DFT results

* hydroxylated wz-ZnO(0001) (5.6 μ-OH nm⁻²), C atom (in C2H7O3Sn; bonded to 3 H and O; one of 2 alike) of the adsorbed product of the step O-Sn(OMe)3* + H2O → O-Sn(OH)(OMe)2* + MeOH (earlier: Sn(OMe)4 monomer binds at O-H and loses OMe as MeOH), 0.92 nm⁻² coverage: HSE06 ΔSCF on r2SCAN+rVV10 geometries (remark: its lab check passed, but had no case like this; the slab has an unscreened polarization field; the slab's own field lowers the top's lines by roughly 0.2 eV against the substrate's; the product may have lower forms) E$_B$(C 1s) (adsorbate-free surface E$_{vac}$ = 0, calibrated to one experimental line) 289.53 eV
* Si(111), with one H on each top Si atom, after 7.8 exchanges per nm² of H for F, one impact of a neutral 25 eV Ar atom, incident along the normal, on a line that passes 1.72 Å from F 1.6 Å above the top and 1.72 Å from Si at the top, slab at 0 K, at the moment of the greatest force on the projectile: RPBE on r2SCAN geometries (remark: not checked against measurements; one trajectory, not a mean) E$_{pot}$ − E$_{pot}$(slab at rest, projectile at ∞) 14.43 eV
* MgO (Fm-3m), Ga on Mg's site next to Ga on Mg's site, charge -1, spin 1/2, about C2h symmetry, nucleus: O with 4 Mg at 1.90 to 2.12 Å and 1 Ga at 2.13 Å, 2.13 Å from the atom with the most spin, mean of 2 alike: r2SCAN on HSE06 geometries (remark: this charge is never the stable one) eQV_zz/h at the ¹⁷O nucleus 2.74 MHz, site spin magnetisation (Voronoi-cell integration) 0.040 electrons
* ZnGaInO$_4$ (P2/m), zinc–vacancy defect pair ($\mathrm{Zn_{Ga}}$–$\mathrm{V_{O}}$), Ga and Zn ordered in rows, charge 0, spin 1/2, on the O site with 2 Ga and 2 Zn at a mean 1.99 Å, about Cs symmetry, nucleus: O with 1 Zn at 1.97 Å and 3 In at 2.17 to 2.18 Å, 1.97 Å from the atom with the most spin, mean of 2 alike: HSE06 hybrid DFT (remark: this charge is never the stable one) smallest-magnitude principal value of the ¹⁷O hyperfine tensor -42.4 MHz, oxygen-17 hyperfine interaction tensor eigenvalue with the middle absolute value -42.5 MHz, oxygen-17 hyperfine interaction tensor eigenvalue farthest from zero -57.0 MHz, A$_{iso}$^core(¹⁷O) 3.17 MHz